First-principles data

YCu5O4 (#15) by DFT (r2SCAN) → calculated band gap 1.4 eV
MnFeSn (#62) by DFT (r2SCAN) → calculated band gap 0.0 eV
CoO(OH) (cobalt oxide hydroxide) (#31) by r²SCAN+rVV10 → calculated band gap 1.2 eV
Na2V6O15 (#11) by r²SCAN+U → calculated band gap 0.0 eV